First-principles data

ωB97X-D3(BJ) gives gaseous GeH3I⁻ (doublet, anion of: iodogermane) a Hirshfeld charge of the germanium atom of -0.05 e, a Hirshfeld q_min(H) of -0.14 e, a highest q_Hirshfeld among the H atoms of -0.12 e, a Hirshfeld charge of the iodine atom of -0.59 e, a spin population (Hirshfeld) of the germanium atom of 0.55 and a lowest integrated spin density on a single H atom (Hirshfeld partitioning) of 0.03. detailed balance with unit sticking on r2SCAN+rVV10//rev-vdW-DF2 gives adsorbed CH2CHCCH on the Si-terminated (011) facet of IrSi (axes chosen so that b < a < c) (remark: the same calculation in rev-vdW-DF2 missed its lab check on binding energies) a log10 k_des (s⁻¹) at 200 °C of -14.2, a log10 k_des (s⁻¹) at 300 °C of -8.3 and a log10 k_des (s⁻¹) at 400 °C of -4.2. HSE06 hybrid DFT gives a Si atom (bonded to 3 Si at 2.32 to 2.38 Å; 0.0 Å from the defect's centre; 0.7 Å into the Si from the Si/SiO2 interface at the channel's upper face) at a Si dangling bond (backed by three Si) (charge 0; spin moment 1 μB; 0.7 Å into the Si from the Si/SiO2 interface at the channel's upper face) in a stack of La-doped HfO2/SiO2/Si(001) (remark: one small model of the interface) an IAO partial charge on Si in the ground state of -0.04 e. r2SCAN+rVV10 gives the reaction Me* + H* → CH4 (ligand's removal by adsorbed hydrogen; following CH4 → Me* + H*) on bare Ir(111) surface (A = 1.02 nm² per surface cell) a R(H-C) in the transition-state geometry, new bond of 1.51 Å, a TS bond length of the H–Ir bond that is cleaved of 2.94 Å, a TS bond length of the C–Ir bond that is cleaved of 2.24 Å and a lower bound on the imaginary mode frequency at the first-order saddle point of 896 cm-1.